Computed values

Q: What does r2SCAN meta-GGA give for tetragonal HoAgSe2 (I41md)?
A: The volumetric mass density is 7.32 g/cm^3 and the E_compound − E_competing phases is 35 meV/atom.
Experiment gives HoAgSe2 (I41md) a density of 7.42 g/cm³ (tetragonal, AgYbS2 type, X-ray).

Task: estimate the r2SCAN meta-GGA result for Mn(SeO3)2 (P21/c).
Answer: volumetric mass density 4.08 g/cm^3, E_compound − E_competing phases -60 meV/atom and atomisation energy per atom 4.01 eV/atom

Task: estimate the r2SCAN meta-GGA result for Ca2Ni3Zn14 (R-3m).
Answer: volumetric mass density 6.87 g/cm^3, E_compound − E_competing phases -30 meV/atom, atomisation energy per atom 2.32 eV/atom and total density of states (TDOS) at EF 0.40 per eV per atom

Q: What does r2SCAN meta-GGA give for cubic Li6TaNbS8 (F-43m)?
A: The volumetric mass density is 2.13 g/cm^3, the E_compound − E_competing phases is 52 meV/atom and the atomisation energy per atom is 4.29 eV/atom.

Task: estimate the r2SCAN+D3 result for PtHg4Cl2 (I4/mcm).
Answer: volumetric mass density 11.50 g/cm^3, E_compound − E_competing phases 190 meV/atom and total density of states (TDOS) at EF 0.50 per eV per atom

Q: What does r2SCAN meta-GGA give for orthorhombic UPS (Pmma)?
A: The volumetric mass density is 8.22 g/cm^3, the E_compound − E_competing phases is -91 meV/atom, the atomisation energy per atom is 5.42 eV/atom and the total density of states (TDOS) at EF is 0.51 per eV per atom.

Q: What does r2SCAN meta-GGA give for cubic LiFe5O8 (F-43m)?
A: The volumetric mass density is 4.70 g/cm^3, the E_compound − E_competing phases is 75 meV/atom and the atomisation energy per atom is 5.10 eV/atom.
In experiments on Li0.5Fe2.5O4 (P4332), the density is 4.75 g/cm³ (ordered structure, x-ray).

Q: What does GGA-PBE give for cubic Rh2VSn (Fm-3m)?
A: The volumetric mass density is 9.94 g/cm^3, the E_compound − E_competing phases is 112 meV/atom, the atomisation energy per atom is 5.31 eV/atom and the total density of states (TDOS) at EF is 1.39 per eV per atom.

Task: estimate the r2SCAN meta-GGA result for hexagonal InAlSe2 (P-6m2).
Answer: volumetric mass density 4.39 g/cm^3 and atomisation energy per atom 3.50 eV/atom

Task: estimate the r2SCAN meta-GGA result for hexagonal LaPtSb (P63/mmc).
Answer: volumetric mass density 9.88 g/cm^3, E_compound − E_competing phases -95 meV/atom and total density of states (TDOS) at EF 0.24 per eV per atom

Task: estimate the r2SCAN+rVV10 result for tetragonal KLaAg2Te4 (I4mm).
Answer: volumetric mass density 6.41 g/cm^3, E_compound − E_competing phases 53 meV/atom, atomisation energy per atom 3.57 eV/atom and total density of states (TDOS) at EF 0.14 per eV per atom

Task: estimate the r2SCAN+rVV10 result for orthorhombic Cs5Rb3Eu4Cl16 (Pmc21).
Answer: volumetric mass density 3.37 g/cm^3, E_compound − E_competing phases 56 meV/atom and atomisation energy per atom 3.82 eV/atom

Task: estimate the r2SCAN meta-GGA result for tetragonal Li5La2Ni2N4 (I4/mmm).
Answer: volumetric mass density 4.14 g/cm^3, atomisation energy per atom 4.15 eV/atom and total density of states (TDOS) at EF 0.43 per eV per atom

Task: estimate the r2SCAN meta-GGA result for monoclinic ReF4 (C2/m) (ISPIN = 1).
Answer: volumetric mass density 5.49 g/cm^3 and atomisation energy per atom 4.48 eV/atom
Experiment gives ReF4 (phase not stated) a density of 7.49 g/cm³.

Q: What does r2SCAN+rVV10 give for rhombohedral Na3Ag3W2O6F6 (R-3)?
A: The volumetric mass density is 6.11 g/cm^3, the E_compound − E_competing phases is -22 meV/atom and the atomisation energy per atom is 4.83 eV/atom.

Q: What does r2SCAN+U give for spinel CdFe2O4?
A: The volumetric mass density is 5.75 g/cm^3 and the E_compound − E_competing phases is 15 meV/atom.
When CdFe2O4 (Fd-3m) is measured, the density is 5.76 g/cm³ (spinel, X-ray density).